Q: What does r2SCAN give for a random alloy of Co2Mn0.75Ti0.25Sn [#225]?
A: The mean nearest-neighbour Co–Mn distance is 2.59 Å and the mean nearest-neighbour Co–Ti distance is 2.58 Å.